Calculated properties

Compound  Space group  System  Method  Remark  Result
adsorbate-free Si(111)-2×2 surface with adatoms  -  band of the bend of SiH bonded to three Si (2 modes per cell) at the reacting site after the step AsH3(g) → AsH2* + H* (at an adatom and the nearest rest atom (bare Si and bare Si)), 1.5 nm² surface cell  PBEsol  not checked against measurements; the product may have lower forms  infrared intensity (per cell, field normal to the surface) 0.0 km/mol
substitutional defect Al_Se in an unsupported InSe sheet one monolayer thick  -  -  r²SCAN+rVV10  a lower bound, as the guest's own compounds aren't counted; not checked against measurements  formation energy when neutral (In-rich, with Al from fcc Al) 2.34 eV; formation energy when neutral (Se-rich, with Al from fcc Al) 3.54 eV
GaN(0001), with three F for every four top Ga atoms  -  ligand transfer F* + SiHCl(CH3)2 → Cl* + SiHF(CH3)2, which hands Cl to a top Ga atom (originally bonded to 3 N and 3 F), 1.40 nm² cell  r²SCAN+rVV10  not checked against measurements; other bonds change too; the polar slab has an unscreened field  reaction energy (from the most strongly bound state found to the separated products) 1.43 eV
hydroxylated m-ZrO2(001) with 7.5 bridging OH per nm²  -  reaction O-AlMe(OiPr)* + H2O → O-Al(OH)(OiPr)* + CH4 (co-reactant's ligand exchange; following O-H* + AlMe2(OiPr) → O-AlMe(OiPr)* + CH4; the grafted Al is bonded to two O and one OH of the surface), cell area 1.07 nm²  transition-state theory on HSE06-D3(BJ)//r²SCAN+rVV10  r2SCAN+rVV10 missed its lab check on barriers  log10 of the rate of crossing the barrier in s⁻¹ (from the gas at 1 Torr, per free site, 200 °C) 1.4; log10 of the rate of crossing the barrier in s⁻¹ (from the gas at 1 Torr, per free site, 300 °C) 1.4; log10 of the rate of crossing the barrier in s⁻¹ (from the gas at 1 Torr, per free site, 400 °C) 1.4; log10 of the rate constant of crossing the barrier in s⁻¹ (from the adsorbed state, 100 °C) 1.1; log10 of the rate constant of crossing the barrier in s⁻¹ (from the adsorbed state, 200 °C) 3.4; log10 of the rate constant of crossing the barrier in s⁻¹ (from the adsorbed state, 300 °C) 4.9
initially clean Rh(100) after adsorption of 13.9 I atoms per nm²  -  reaction HI(g) → I(surface) + 1/2 H2(g), 1.15 nm² supercell  r²SCAN+rVV10  this method missed its lab check; a rebuilt layer, which a real surface needn't reach; its electronic state is in doubt; r2SCAN+rVV10's magnetism here may be an artefact  mean reaction energy (from zero up to this coverage) -1.40 eV
hydroxylated wurtzite ZnO(0001), with 5.6 bridging OH per nm²  -  surface Zn atom (bonded to 4 O; 1.3 Å below the adsorbate-free surface's top heavy atom) beside the adsorbed product of the step OH* + N2H4 → NHNH2* + H2O, coverage 0.92 per nm²  r²SCAN on r²SCAN+rVV10 geometries  the slab has an unscreened polarization field; the product may have lower forms  Bader charge of Zn (ground state) 1.29 e; Bader charge of Zn (with the core hole, counting its charge) 1.84 e
reaction (CH3)2NNH2* → N(CH3)2* + NH2* on Ru(0001) precovered with 1.3 cod per nm²  -  1.59 nm² cell, cod: 1,5-cyclooctadiene  RPBE//rev-vdW-DF2  any barrier to entering the layer is left out  energy of the transition state relative to the gas-phase reactant 0.23 eV
MoP  P-6m2  self-supporting film (orientation (0001), thickness 3.02 nm), 19 atomic layers thick, Mo-terminated top and bottom, top side covered with 5.5 ordered H adatoms per nm²  RPBE on rescaled r²SCAN geometries  this method missed its lab check on elements' work functions  work function (mean of the top and bottom faces) 3.98 eV
H_i near the interfaces of Hf0.5Zr0.5O2 with a SiO2 interlayer on Si(001)  -  0.7 Å into the amorphous SiO2 film, measured from interface 1 (top (001) surface of Si in contact with SiO2), bonds to Si: 2 at charge +1, 1 at charge -1  TASK  one site in one model; a metastable level in HSE06; its rebonding leaves an atom further out short of a bond; its depth differs with its charge; the same calculation in HSE06 missed its lab check  transition level above valence band of Si (+1/0) 0.83 eV
hydroxyl-terminated hexagonal La2O3(0001) with a surface OH density of 10.0 nm⁻²  -  surface O atom (bonded to O and 3 La; 2.7 Å below the adsorbate-free surface's top heavy atom) beside reacted F2 (split into 2 × F (on La)), surface coverage 0.83 nm⁻²  r²SCAN+rVV10  one of several forms of this termination; the surface is metastable, as it has a lower form; other products may be lower  bond length O-O 1.46 Å; shortest bond length O-La 2.41 Å; longest bond length O-La 2.56 Å
ZrHfO4  Pc  Al_Zr–Al_Zr, polar orthorhombic phase, Hf and Zr in alternate (001) planes, charge -1, spin 1/2, about C1 symmetry, nucleus: Al with 6 O at 1.87 to 2.04 Å, part of the defect, 1.87 Å from the atom with the most spin  PBEsol on HSE06 geometries  this charge is never the stable one  quadrupole coupling eQVzz/h of ²⁷Al -5.84 MHz; net spin on the atom (in its Voronoi cell) -0.006 electrons
GaAs(100)-(2×2), ending in As-S pairs  -  recoil ejection of As from the surface, kick along the outward normal to the As atom, which has 2 As-Ga and 1 As-S bonds to the surface and is outermost, 1.28 nm² cell at 0 K  r²SCAN molecular dynamics  not checked against measurements  outward kinetic energy left to the As once it has escaped (estimated after a recoil of 6.679 eV) 0.13 eV; outward kinetic energy left to the As once it has escaped (estimated after a recoil of 6.915 eV) 0.73 eV
anatase TiO2  I41/amd  Ni on Ti's site, charge +1, spin 1/2, about Cs symmetry, nucleus: Ti with 6 O at 1.93 to 1.98 Å, 5.55 Å from the atom with the most spin  r²SCAN on HSE06 geometries  not checked against measurements; a lower, rearranged state exists  quadrupole coupling eQVzz/h of ⁴⁷Ti 7.91 MHz
the reaction CHOH* → COH* + H* on Al/Ru-terminated RuAl(110)  -  -  harmonic transition-state theory on r²SCAN+rVV10//rev-vdW-DF2  the same calculation in rev-vdW-DF2 missed its lab check on barriers; the saddle is mainly another motion than the bond's breaking; the slab's lower magnetic state isn't used  log10 of the forward rate constant in s⁻¹ (200 °C) 9.9; log10 of the forward rate constant in s⁻¹ (300 °C) 10.5; log10 of the forward rate constant in s⁻¹ (400 °C) 10.9; log10 of the backward rate constant in s⁻¹ (300 °C, per site at unit coverages) 2.0
amorphous Al2O3/amorphous InGaZn4O7 heterostructure  -  O atom (bonded to 1 Zn at 2.04 Å and 2 In at 2.11 to 2.16 Å; 2.8 Å from the defect's centre; 2.6 Å into the amorphous InGaZn4O7 from the interface) at interstitial O (charge -2; 2.2 Å into the amorphous InGaZn4O7 from the interface) in a stack  HSE06 ΔSCF  atoms' shifts narrowly missed their lab check; one small model of the interface; includes a wider rearrangement of the stack  core-level O 1s binding-energy shift (relative to the mean line inside the amorphous InGaZn4O7 without the defect) -1.11 eV
In adatom at a close-packed Al(100) step  -  -  transition-state theory on RPBE with r²SCAN+rVV10's prefactor  the same calculation in r2SCAN+rVV10 missed its lab check on barriers; the prefactor is assumed, and may be tenfold off  rate per path of descending the step by exchange (25 °C) 0.15 s⁻¹; rate per path of descending the step by exchange (100 °C) 63 s⁻¹; rate per path of descending the step by exchange (250 °C) 63000 s⁻¹; rate per path of descending the step by exchange (400 °C) 2.9e+06 s⁻¹
hydroxylated m-HfO2(001) with 7.6 bridging OH per nm²  -  reaction O-H* + O-Ta(NMe2)4* → (O)2Ta(NMe2)3* + HNMe2 (later ligand exchange; following O-H* + Ta(NMe2)5 → O-Ta(NMe2)4* + HNMe2; the grafted Ta is bonded to two O and one OH of the surface), cell area 1.06 nm²  RPBE//r²SCAN+rVV10  r2SCAN+rVV10 missed its lab check on barriers; a higher saddle may lie on the way; other bonds change too; the path ends above the lowest product, and the step's own rise may be far lower  overall barrier (largest rise from any state to a later one, desorption included) 0.32 eV
solid Hf(C16H34N2O2)2 (C16H34N2O2 has SMILES CN(CCN(C)CC([O-])C(C)(C)C)CC([O-])C(C)(C)C)  -  molecular crystal, space group P-1, 2 formula units per primitive cell, hypothetical packing copied from the Zr analogue, an ordered model of a disordered crystal  PBE0-D4//rev-vdW-DF2  the same calculation in rev-vdW-DF2 missed its lab check on differences between like compounds  static sublimation energy (no vibrations) 127.8 kJ/mol; sublimation enthalpy at 298 K (estimated as the static energy minus 2RT) 122.9 kJ/mol; D4 dispersion part of the static sublimation energy 154.5 kJ/mol
TaN  P-6m2  Ir diffusion via vacancies, occupying the N lattice site, associated with a missing N atom  PBEsol on r²SCAN geometries  not checked against measurements  solute-vacancy binding energy (positive if they attract) 1.29 eV
Ti–O cleavage reaction Ti(OH)3–OSi(OH)3 + H2O2 in water (titanium silicate cluster model, O–O bond unbroken)  -  plus 3 explicit H2O, etchant conc. 1 M, route beginning with attachment of the incoming group to the metal  LC-ωPBE-D3(BJ)/SMD//B3LYP-D4  this method missed its lab check; includes the metal's uptake of water; the metal may hold too few waters; forms with a further bridge, which can be much lower, were left out  Gibbs energy of the third intermediate relative to the separated reactants (with the bond whole and a new group other than water on the metal, 25 °C) -32.8 kJ/mol; Gibbs energy of the fourth transition state relative to the separated reactants (H transfer, 25 °C) 4.3 kJ/mol; Gibbs energy of the fourth intermediate relative to the separated reactants (with the bond whole and a new group other than water on the metal, 25 °C) -6.9 kJ/mol; Gibbs energy of the fifth transition state relative to the separated reactants (Ti-O breaks, 25 °C) 5.5 kJ/mol; Gibbs energy of the product complex relative to the separated reactants (25 °C) -7.3 kJ/mol
elementary step SiH4* → SiH3* + H* on the Si termination of NbSi2(10-12) at 6.5 nm⁻² Br precoverage  -  supercell area of 1.53 nm²  harmonic transition-state theory on rev-vdW-DF2  this method missed its lab check on clean surfaces' barriers; the surface itself rearranges  log10 of the forward rate constant in s⁻¹ (200 °C) 4.4; log10 of the forward rate constant in s⁻¹ (300 °C) 5.4; log10 of the forward rate constant in s⁻¹ (400 °C) 6.1; log10 of the backward rate constant in s⁻¹ (300 °C, per site at unit coverages) 5.7; log10 of the reaction probability per collision from the gas (300 °C, if the layer doesn't block it) -6.8
a bilayer of HfSSe (S-Hf-Se from the bottom) on HfS2 in AbC BaC stacking  -  sites lettered from the bottom, anions in capitals, strained to a common lattice  r²SCAN+rVV10  not checked against measurements  valence band maximum relative to the vacuum above (at Γ) -6.074 eV; share of the valence band maximum on layer 1 from the bottom 0.00 %; share of the valence band maximum on layer 2 from the bottom 100 %; conduction band minimum relative to the vacuum above (at M) -5.133 eV; share of the conduction band minimum on layer 1 from the bottom 97 %; share of the conduction band minimum on layer 2 from the bottom 3 %
beta-Ga2O3  -  Zn_Ga–Zn_Ga, global-minimum configuration found for each charge state  DD-r²SCAN  the supercell may bias an open shell's anisotropy; not checked against measurements  slope of the formation energy with tensile biaxial strain in the (001) plane (charge -1, Fermi level at the valence band top) -119 meV/%; slope of the formation energy with tensile strain under uniaxial stress along [100] (charge -1, Fermi level at the valence band top) -54 meV/%
gas-phase ion-pair formation e⁻ + TaCl4(NHMe) → TaCl4⁻ + NHMe⁺ (rearranged) + e⁻  -  -  CCSD(T)//ωB97X-D3(BJ)  not checked against measurements; a ground state's spin is unsure  thermochemical threshold energy at 0 K 7.66 eV
Hf atom inserted into amorphous Cu50Ta50  -  geometry-optimized from the largest cavities, site average  RPBE on r²SCAN geometries  not checked against measurements; a learned potential made the glass  solution energy (against bulk Hf) 0.42 eV
GaSb  -  Mg_i, in the q = +2 charge state  r2SCAN  -  distance from Mg to Ga (the 4 nearest Ga) 2.80 Å; stretching force constant between Mg and Ga (the 4 nearest Ga) 2.2 eV/Å²; distance from Mg to Sb (the 6 nearest Sb) 3.10 Å; stretching force constant between Mg and Sb (the 6 nearest Sb) 1.1 eV/Å²
interstitial O near the interface of Al2O3 on GaN(0001)  -  2.2 Å into the GaN from interface 1, the Ga face, (0001), of GaN against Al2O3, bonded to 4 Ga at charge +2, bonded to 3 Ga at charge -2  TASK  one site in one model; shallow levels aren't counted; includes a wider rearrangement of the stack; the defect moves or rebonds away from this site; its depth differs with its charge  stable charge with the Fermi level at the VBM of GaN 2 e; stable charge with the Fermi level at the CBM of GaN -2 e
amorphous gallium-zinc oxide (1:1 Ga:Zn)  -  Zn atom (neighbours O at 1.92, 1.98, 2.05 and 2.17 Å; nearest metal Ga at 2.82 Å; 2.34 Å from the defect) at an O vacancy with one H 2.5 Å away (charge 0; as H on metal; the missing O was bonded to 1 Ga and 2 Zn; the metals nearest to the vacant site are Ga at 1.6 Å, Zn at 1.7 Å, Zn at 2.3 Å, Ga at 3.2 Å and Ga at 3.4 Å)  r2SCAN  not checked against measurements; a learned potential made the glass; the isotropic part lacks core polarization; this form is never the stable one in HSE06  isotropic ⁶⁷Zn hyperfine coupling -4.1 MHz; principal ⁶⁷Zn hyperfine value (smallest in size) -2.7 MHz; principal ⁶⁷Zn hyperfine value (middle in size) -4.7 MHz; principal ⁶⁷Zn hyperfine value (largest in size) -5.0 MHz
amorphous gallium-zinc oxide (5:1 Ga:Zn)  -  Ga atom (bonded to 5 O; 3.18 Å from the defect) at an O vacancy (charge +2; the missing O was bonded to 2 Ga and 1 Zn; nearest metals Ga at 1.8 Å, Zn at 2.4 Å, Ga at 2.5 Å, Ga at 3.2 Å and Ga at 3.5 Å)  r2SCAN  such values missed their lab check; a learned potential made the glass  quadrupole coupling C_Q of ⁷¹Ga 15.0 MHz; field-gradient asymmetry η 0.54
reaction H2* → 2 H* on Al-terminated γ-TiAl(110) precovered with 13.9 N per nm²  -  supercell area of 1.37 nm²  harmonic transition-state theory on rev-vdW-DF2  this method missed its lab check on clean surfaces' barriers; the layer has a lower arrangement that the search missed; the surface itself rearranges; counts from the reactant's rearranged layer; the top may be too high, as its layer is in a higher form than the reactant's; may include a further rebuilding of the surface; a lower path may have been missed  log10 of the reaction probability per collision from the gas (300 °C, if the layer doesn't block it) -4.7
CaF2(111)  -  reaction Ca* + 2 F* + CO(g) → Ca vacancy + CaF2(CO)(g) at a top Ca atom (originally bonded to 7 F), 1.52 nm² cell  HSE06-D3(BJ)//r²SCAN+rVV10  not checked against measurements  overall reaction energy per atom removed 6.11 eV
gas-phase ligand exchange AlH(CH3)2 + Si(CH3)3(N(CH3)2) → AlH(N(CH3)2)(CH3) + Si(CH3)4  -  -  transition-state theory with Eckart tunneling on r²SCAN-D4//ωB97X-D3(BJ)  not checked against measurements  log10 of the rate constant in cm³ molecule⁻¹ s⁻¹ (100 °C, high-pressure limit) -25.7; log10 of the rate constant in cm³ molecule⁻¹ s⁻¹ (200 °C, high-pressure limit) -23.9; log10 of the rate constant in cm³ molecule⁻¹ s⁻¹ (300 °C, high-pressure limit) -22.7; log10 of the rate constant in cm³ molecule⁻¹ s⁻¹ (400 °C, high-pressure limit) -21.8